Simulation summary

[transition-state theory on r²SCAN+rVV10 with PBEsol's prefactor] a single Rh adatom at a close-packed step of Ta(110) (remark: this method missed its lab check on barriers; the program warned about an electronic state; the slab's magnetism may be an artefact): k_terrace per path for hopping (T = 25 °C) = 30 s⁻¹, k_terrace per path for hopping (T = 100 °C) = 4200 s⁻¹, k_terrace per path for hopping (T = 250 °C) = 1.2e+06 s⁻¹, k_terrace per path for hopping (T = 400 °C) = 2.8e+07 s⁻¹
[rev-vdW-DF2//r²SCAN+rVV10] NH2/NH-terminated β-Si3N4(0001) (6.0 NH2/nm², 6.0 NH/nm²), etch step (*N)2(*NH)SiCl + HF(g) → (*N)2SiClF···*NH2 (HF adding across the Si-N back bond (to *NH)), simulation box with 1.50 nm² in-plane area (remark: not checked against measurements): adsorption energy E_ads before reaction (negative = exothermic) = -0.71 eV, product energy minus the sum of the isolated reactant energies = 0.22 eV, reaction energy E_rxn of product formation at the best site located, referenced to infinitely separated reactants = 0.17 eV
[optB88-vdW//rev-vdW-DF2] the reaction C2H6* → C2H5* + H* on Si/Ti-terminated Ti5Si3(0001) (remark: not checked against measurements; the program warned about an electronic state): reaction energy with each species adsorbed separately = -1.80 eV
[HSE06 on r²SCAN geometries] amorphous InGaZnO4 of low density (4.75 g/cm³), Zn atom (bonded to 4 O at 1.95 to 2.00 Å), defect-free, quenched sample 5 (remark: such values missed their lab check; a learned potential made the glass): C_Q(⁶⁷Zn) = 19.1 MHz
[DFT-r2SCAN] amorphous 1:3:6 indium-gallium-zinc oxide, Zn atom (bonded to 5 O at 1.94 to 2.28 Å), undefected host, quenched structure no. 2 (remark: such values missed their lab check; a learned potential made the glass): C_Q(⁶⁷Zn) = 21.4 MHz, asymmetry parameter η of the electric field gradient tensor = 0.14
[DFT-r2SCAN] amorphous 5:1:3 indium-gallium-zinc oxide, In atom (neighbours O at 2.08, 2.12, 2.14, 2.16 and 2.20 Å; nearest metal Zn at 3.10 Å; 2.26 Å from the defect) at an O vacancy (charge +1; the missing O was bonded to 1 In, 1 Ga and 1 Zn; nearest metals Ga at 1.6 Å, Zn at 1.7 Å, In at 2.3 Å, Zn at 3.4 Å and In at 3.5 Å) (remark: a learned potential made the glass; it may ionize in a larger cell; this form is never the stable one in HSE06): Ns↑ − Ns↓ in the atom's PAW sphere = -0.001 electrons, α minus β p-electron population in the atom's PAW sphere = -0.001 electrons, nd↑ − nd↓ in the atom's PAW sphere = 0.002 electrons
[DFT-PBEsol] Q³ α-cristobalite SiO2(101) surface (4.9 SiOH nm⁻²), band of the bend of OH bonded to Si (the 2nd highest in wavenumber of 3 such; one mode per cell) at the reacting site after the step O-H* + SiMe2(NMe2)2 → O-SiMe(NMe2)2* + CH4, computational cell 1.6 nm² in area (remark: not checked against measurements; the product may have lower forms): infrared intensity per cell for polarization perpendicular to the surface = 6.0 km/mol
[transition-state theory on r²SCAN+rVV10] bare Cu(111) surface, reaction [C5H7O2]* + HfI4 → I* + [C5H7O2]HfI3* at a full inhibitor layer of acetylacetone (enol) (bound by Hacac → C5H7O2* + ½ H2; 2.7 per nm²), 1.48 nm² supercell, gas pressure 10 Pa (remark: not checked against measurements; a product has no bond to the surface, and might desorb; from a constrained structure, not a true saddle; the top may be a constrained point on the way into the layer; with estimated vibrations): log₁₀ of the net reaction rate per surface site (s⁻¹) at 150 °C, side reactions ignored = 0.9, log₁₀ of the net reaction rate per surface site (s⁻¹) at 250 °C, side reactions ignored = 0.3, log₁₀ of the net reaction rate per surface site (s⁻¹) at 350 °C, side reactions ignored = 0.0
[PBE0-D3(BJ)] gas-phase reaction MoCl(NH2)4 → Mo(NH2)4 + Cl: r(Mo-Cl), leaving ligand, reactant geometry = 2.374 angstrom, total bond order to the leaving ligand (Wiberg-Mayer analysis) = 0.65, relaxed force constant of the bond that breaks = 140 N/m, sum of Bader atomic charges over the leaving ligand in the reactant = -0.63 e, electronic dissociation energy with fragments kept at their geometries in the reactant = 425 kJ mol⁻¹
[B2GP-PLYP-D3(BJ)//ωB97X-D3(BJ)] gaseous ScMe3, name: trimethylscandium (remark: not checked against measurements): vertical IE = 8.80 eV, adiabatic IP = 8.09 eV, vertical first electron affinity = 0.44 eV, AEA = 0.65 eV, vertical detachment energy (VDE) of the anion = 0.76 eV
[rev-vdW-DF2] AlCl3 on Ru(0001) (remark: this method missed its lab check on binding energies; some starts fell apart, so it may be short-lived): harmonic Gibbs free energy of adsorption at 10 Pa and 200 °C = -1.09 eV, harmonic Gibbs free energy of adsorption at 10 Pa and 300 °C = -0.84 eV, harmonic Gibbs free energy of adsorption at 10 Pa and 400 °C = -0.60 eV
[PBEsol on HSE06 geometries] monoclinic HfO2 [P2_1/c, no. 14], O(i)–O(i) pair, charge -1, spin 1/2, about C1 symmetry, nucleus: O with 1 O at 2.01 Å and 3 Hf at 2.08 to 2.25 Å, 2.01 Å from the atom with the most spin (remark: this charge is never the stable one): isotropic ¹⁷O hyperfine constant A_iso = -34.4 MHz, ¹⁷O dipolar hyperfine coupling T (A∥ = a_iso + 2T) = -63.8 MHz, ¹⁷O NQCC = -3.96 MHz, Voronoi spin population of the atom = 0.395 electrons
[ωB97M-V/C-PCM//B3LYP-D4] attack of HF(aq) that breaks the Si–N bond of Si(NH2)2(OH)-NHSiH3 (a cluster representing silicon nitride), microsolvated by 3 extra waters, 1 mol/L etchant, associative route (remark: this method missed its lab check; the change with temperature is unreliable; probably overstates the barrier, as another protonated group would leave first; ωB97M-V's Si-N barriers are far below those from measured etch rates): common logarithm of the transition-state theory (TST) rate per bond per second in 1 molar etchant at 80 °C = 3.3
[r²SCAN+rVV10 + SOC] substrate-free 1L 2H-MoTe2 containing an intralayer Ni interstitial (remark: such values missed their lab check): (+1/0) defect level above the top of the valence band = -0.23 eV, (+1/0) defect level below the bottom of the conduction band = 1.27 eV, defect level ε(+1/0) with respect to the vacuum level = -5.18 eV, (0/-1) defect level above the top of the valence band = 1.11 eV, (0/-1) defect level below the bottom of the conduction band = -0.08 eV, defect level ε(0/-1) with respect to the vacuum level = -3.83 eV
[ωB97M-V//ωB97X-D3(BJ)] gaseous BMe(OAc), name: (acetato)(methyl)boron (remark: not checked against measurements): AEA = 0.71 eV
[harmonic transition-state theory on rev-vdW-DF2] SiClI3_ads → SiI3_ads + Cl_ads on silicon-terminated Mo3Si(110) (remark: this method missed its lab check on barriers; only an estimate, as no saddle converged; further bonds break past the saddle): log10 of the forward rate coefficient in s⁻¹ at 200 °C = 7.4, log10 of the forward rate coefficient in s⁻¹ at 300 °C = 8.4, log10 of the forward rate coefficient in s⁻¹ at 400 °C = 9.2, log10 of the reverse rate coefficient in s⁻¹ per surface site at 300 °C, for unit coverages of the reacting species = 6.2, log10 γ at 300 °C, γ = reaction probability per gas-surface collision = 0.0
[HSE06-D3(BJ)//r²SCAN+rVV10] hydrogen-passivated Si0.5Ge0.5(100)-2×1 surface with a single H bonded to every dimer atom, etch step (*Ge)(*GeH)(*Si)SiH + HF(g) → (*Ge)(*GeH)SiHF + *SiH (HF breaking the Si-Si back bond), central Si, starting bonds to H/Si/Ge/Ge = 1.49/2.36/2.40/2.45 Å, dissociation of the 2.36 Å bond, 1.22 nm² per cell (remark: r2SCAN+rVV10 missed its lab check on barriers; one random arrangement of the alloy): forward barrier from the adsorbed state = 1.79 eV, saddle-point energy relative to the separated-reactant asymptote = 1.60 eV, reverse barrier height = 2.04 eV, overall reaction barrier, taken as the greatest climb from any state to one after it = 1.79 eV
[r²SCAN+rVV10//rev-vdW-DF2] reaction Ir(cod)(Cp)* + O* → Ir(cyclo[CCHCHCHCH])(cod)* + OH* on Ir(111), cod: 1,5-cyclooctadiene (remark: the same calculation in rev-vdW-DF2 missed its lab check; a lower path, on which other bonds change too, may exist; only an estimate, as no saddle converged): ETS − EIS, with the reactants adsorbed separately as the initial state = 0.79 eV
[r²SCAN-D4//ωB97X-D3(BJ)] Ge(OH)3⁻ formation by electron attachment to gas-phase GeF(OH)3 with loss of a neutral fluorine atom (remark: not checked against measurements): thermodynamic threshold energy at 0 K = 3.00 eV
[r²SCAN+rVV10//rev-vdW-DF2] surface reaction CH2CCCHCHCHCO_ads → CH2CCCHCHCH_ads + CO_ads over Rh(211) (remark: the same calculation in rev-vdW-DF2 missed its lab check; the slab's lower magnetic state isn't used): ETS − EIS, with the adsorbed reactant as initial state = 0.51 eV
[DFT-r2SCAN] amorphous form of MoN, spin-unpolarized, bonds defined by d ≤ r_cov(A) + r_cov(B) + 0.45 Å (remark: a learned potential made the glass): mean Mo-Mo coordination number = 8.46, mean Mo-N coordination number (N around central Mo) = 4.56, mean N-Mo coordination number (Mo around central N) = 4.56
[RPBE//rev-vdW-DF2] the reaction CH3Cl* → CH3* + Cl* on Ni/Si-terminated NiSi(010) (axes b < a < c) (remark: the reactant is unbound in this method, so this means little): ETS − EIS, with the adsorbed reactant as initial state = 0.69 eV
[DFT-r2SCAN] ZnO:F (P6_3mc, N_F = 8.8×10²⁰ cm⁻³, substitutional on 2.08% of the O sublattice), non-SOC calculation, ordered array of neutral impurities, host at its undoped r2SCAN lattice constants (remark: not checked against measurements): scattering potential of the dopant for conduction electrons (product of cell volume and r.m.s. matrix element, wave vector change 0.60 Å⁻¹, 1.05 eV from the band edge) = 28 eV Å³
[rev-vdW-DF2 on r²SCAN+rVV10 geometries] MgSiO3 with an amorphous structure, reaction Si-O + H2O → Si-OH + H-O of one molecule with one Si-O bond, at a 1.62 Å scissile bond chosen as representative, where the attacked silicon has 4 O ligands and the leaving oxygen binds 1 Si and 2 Mg at 98° and 130° to the bond (remark: not checked against measurements; a learned potential made the glass; other bonds change too; the search is unsure in glasses with a metal): encounter complex energy relative to the infinitely separated molecule and glass = -1.07 eV
[r²SCAN (VASP)] GaP [F-43m, no. 216], substitutional Sb solute on the P site at a coherent (111) twin boundary, rotation twin, q = 0: Bader charge of Sb at the site nearest the fault plane = -0.4 e, closest antimony–gallium contact at the position nearest the plane of the fault = 2.557 angstrom, Sb off-site displacement (site nearest the fault plane) = 0.00 angstrom, Bader charge of Sb far from the fault = -0.4 e, shortest nearest-neighbour distance d(Sb–Ga) at a site remote from the fault = 2.556 angstrom, off-center displacement of Sb far from the fault = 0.00 angstrom
[DFT-r2SCAN] wurtzite BeO, Ta(Be) (remark: this charge state isn't settled): shortest Ta–O bond length, q = 0 = 1.94 angstrom, displacement of Ta from the lattice site in charge state 0 = 0.33 angstrom
[DFT-r2SCAN] V_O filled by one H in amorphous In-Zn-O, In:Zn = 5:1 (remark: a learned potential made the glass; not checked against measurements; in r2SCAN it would probably ionise first at some sites): standard deviation across sites of the minimum activation energy for a single hop of H from a metal to a hydroxyl, in the +1 charge state = 0.33 eV
[ωB97M-V//PBE0-D3(BJ)] gas-phase reaction Mo(NEtMe)6 → MoH(NEtMe)5 + MeN=CHMe (remark: not checked against measurements): reaction enthalpy at 298 K = 99.7 kJ mol⁻¹, reaction Gibbs energy, ΔrG, at T = 298 K and p = 1 bar = 33 kJ mol⁻¹, reaction Gibbs energy, ΔrG, at T = 500 K and p = 1 bar = -12 kJ mol⁻¹, reaction Gibbs energy, ΔrG, at T = 700 K and p = 1 bar = -56 kJ mol⁻¹
[ωB97M-V//PBE0-D3(BJ)] the gas-phase reaction SiH3(OiPr) → SiH4 + Me2CO (remark: not checked against measurements): reaction enthalpy at 298 K = 130.9 kJ mol⁻¹, reaction Gibbs energy, ΔrG, at T = 298 K and p = 1 bar = 89 kJ mol⁻¹, reaction Gibbs energy, ΔrG, at T = 500 K and p = 1 bar = 60 kJ mol⁻¹, reaction Gibbs energy, ΔrG, at T = 700 K and p = 1 bar = 31 kJ mol⁻¹
[transition-state theory on HSE06-D3(BJ)//r²SCAN+rVV10] amorphous TiO2 with 4.1 OH per nm², bis(dimethylamino)dimethylsilane adsorbed, 1.46 nm² cell, gas at 10 Pa (remark: not checked against measurements; one patch of a glass that a learned potential made): log10 of the equilibrium fractional coverage of the molecular (non-dissociated) precursor state at 250 °C, ignoring its reactions = -5.2
[transition-state theory on optB88-vdW//r²SCAN+rVV10] bare TiN(100), reaction OctSH → C8H17S* + H* (by S-H scission, on the surface's metal atoms; OctSH = 1-octanethiol), 1.78 nm² cell, gas at 10 Pa (remark: r2SCAN+rVV10 missed its lab check on sticking probabilities; a structure isn't fully relaxed; crowded by its periodic images): Arrhenius activation energy for reaction from the adsorbed state (250 °C) = 0.58 eV, log10[k(250 °C)/s⁻¹] for the adsorbed precursor state reacting = 7.6, log10 of the rate constant of the reverse reaction in s⁻¹ at 250 °C = 4.6, log10 of the reaction probability per impingement at T = 250 °C = 0.0
[ωB97M-V/SMD//B3LYP-D4] the second intermediate in the aqueous cleavage of the Si-O bond of SiF3-OSiH3 (a cluster model of SiO2) by two HF, 3 further explicit waters, etchant at 1 mol/L, its parts already together, associative path; at this point: adduct: Wiberg bond index of the Si–O bond to the leaving group = 0.37, partial charge on the central Si from IAO population analysis = 2.01 e, IAO partial charge of the leaving oxygen atom = -0.83 e